Calculated properties

With HSE06 on r²SCAN geometries, we obtain for a Zn atom (bonded to 4 O; 3.79 Å from the defect) at an O vacancy holding one H (charge +1; as H on metal; the missing O was bonded to 2 Ga and 1 Zn; nearest metals Ga at 1.8 Å, Zn at 1.8 Å, Ga at 2.9 Å, Zn at 3.8 Å and Ga at 3.9 Å) in InGaZnO4 in the amorphous phase (remark: such values missed their lab check; a learned potential made the glass) a quadrupole coupling C_Q of ⁶⁷Zn of -31.4 MHz.